GaCdAsS (space group R3m), As monovacancy (VAs) by r2SCAN with HSE06 band edges (remark: further charges may be stable) → transition level above valence band (+3/+1) 0.39 eV, transition level below conduction band (+3/+1) 1.00 eV, transition level above valence band (+1/0) 0.91 eV, transition level below conduction band (+1/0) 0.48 eV, transition level above valence band (0/-1) 1.18 eV, transition level below conduction band (0/-1) 0.21 eV